Simulation summary

Formula & Symmetry & Method & Result \\
\hline
full-Heusler Ga$_2$RhLi & - & GGA-PBEsol & ω$_{log}$ 10.8 meV; clean-limit London penetration depth 35 nm; intrinsic coherence length ξ$_0$ 195 nm; relative width of the superconducting gap distribution on the Fermi surface 48 %; λ⟨ω²⟩ 170 meV²; B$_c$(0 K) 37 mT \\
Al$_2$CaSi$_2$ & P$\bar{3}$m1 & GGA-PBEsol & ω$_{log}$ 21.5 meV; λ⟨ω²⟩ 159 meV² \\